Calculations on a substitutional Zn impurity at the Cu site in AgCuF6 in R-3, no. 148 (1 out of 4) with r²SCAN (remark: doubtful: two programs disagree under PBEsol) yield a theoretical gap between filled and empty levels of 0.000 eV.

With GGA-PBEsol, we obtain for In4GaPAs4 in Cm, no. 8 a theoretical gap between filled and empty levels of 0.000 eV.